Calculated properties

monoclinic Sb4S3Se3 (Pm, No. 6), -0.5% axial strain in the [010] direction
functional: PBE+D3(BJ)
average electron effective mass: 0.46 m₀

tetragonal Zn2HgMgTe4 (P-4m2, No. 115)
functional: PBE+D3
average electron effective mass: 0.09 m₀

cubic LaK3Br6 (Fm-3m, No. 225)
functional: DFT-r2SCAN
average electron effective mass: 0.47 m₀

tetragonal SnSiO4 (I41md, No. 109), under biaxial strain of -2.4% in the (001) plane
functional: DFT-r2SCAN
average electron effective mass: 0.31 m₀

cubic LaAlO3 (Pm-3m), +2% biaxial strain in the (111) plane
functional: DFT-PBEsol
average electron effective mass: 0.56 m₀

WMo3Se2Te6 (P3m1)
functional: DFT-r2SCAN
average electron effective mass: 0.78 m₀

ZrO2 (Pca21)
functional: DFT-r2SCAN
remark: doubtful: the result may have an error that comes from the set-up or the analysis
average electron effective mass: 2.05 m₀

Na6MnCl8 (Fm-3m), +3% uniaxial strain along [110]
functional: DFT (LDA)
remark: doubtful
average electron effective mass: 8.36 m₀

GaInS2, 2D sheet, biaxially strained in plane by +2%
functional: DFT-r2SCAN
average electron effective mass: 0.22 m₀

HgZnS2 (P3m1), at 2 GPa
functional: DFT-PBEsol
average electron effective mass: 0.07 m₀

trigonal Sn3S5Se (P3m1, No. 156)
functional: r²SCAN+D3(BJ)
average electron effective mass: 0.42 m₀

orthorhombic Ti2ZrPb3O9 (Pmm2, No. 25), under biaxial strain of +2% in the (001) plane
functional: GLLB-SC
remark: doubtful
average electron effective mass: 1.60 m₀

orthorhombic TaCuS3 (Pnma, No. 62), under biaxial strain of -1% in the (001) plane
functional: optB88-vdW
remark: doubtful: the gap is so narrow that the bands may be inverted
average electron effective mass: 0.76 m₀

CuAu-ordered Ga2PAs, under biaxial strain of -0.8% in the (001) plane
functional: PBE+D3
average electron effective mass: 0.06 m₀

monoclinic Al2Ga2InSb5 (Cm, No. 8)
functional: RPBE
average electron effective mass: 0.03 m₀

orthorhombic Zn3CaO4 (Amm2, No. 38), under biaxial strain of -2% in the (010) plane
functional: mBJ
average electron effective mass: 0.41 m₀

Ba3Al2HfO8 (Cm)
functional: DFT-PBEsol
average electron effective mass: 0.54 m₀

SrPbZrHfO6 (I-4)
functional: DFT-PBE
remark: doubtful
average electron effective mass: 0.49 m₀

vacancy-ordered double perovskite cesium hexachlorotellurate(IV)
functional: DFT (LDA)
average electron effective mass: 0.68 m₀

tetragonal ZrHfSi2O8 (I-4m2, No. 119), under biaxial strain of -1% in the (110) plane
functional: DFT-PBE
average electron effective mass: 1.94 m₀

cubic RbNiF3 (rubidium nickel trifluoride) (Pm-3m, No. 221)
functional: LAK
average electron effective mass: 2.41 m₀

CsMgBi (P4/nmm)
functional: DFT (LDA)
average electron effective mass: 0.08 m₀

tetragonal BaGeBr4 (P4/nmm, No. 129)
functional: DFT (LDA)
average electron effective mass: 0.39 m₀

tetragonal In2ZnSiO6 (I4/m, No. 87)
functional: DFT-r2SCAN
average electron effective mass: 0.28 m₀

rock-salt LiCl (Fm-3m)
functional: DFT (LDA)
average electron effective mass: 0.42 m₀

trigonal Ga3InTeSe3 (P3m1, No. 156), under biaxial strain of -2.4% in the (0001) plane
functional: PBE+D3(BJ)
average electron effective mass: 0.11 m₀

cubic BiNa3Se3 (P213, No. 198)
functional: PBE+D3(BJ)
average electron effective mass: 0.90 m₀

Mg2SiGeO6 (R3)
functional: RPBE
average electron effective mass: 0.40 m₀

orthorhombic TiZrPbCaO6 (Pmm2, No. 25)
functional: DFT-PBE
remark: doubtful
average electron effective mass: 0.82 m₀

orthorhombic Mo2Se3Te (Pmm2, No. 25)
functional: PBE+D3(BJ)
remark: doubtful
average electron effective mass: 0.77 m₀

monoclinic CuCsH4SO5 (Cm, No. 8)
functional: DFT-PBE
average electron effective mass: 1.06 m₀

hexagonal Mn2SrBaO6 (P-6m2, No. 187)
functional: DFT-r2SCAN
remark: not the ground state
average electron effective mass: 0.95 m₀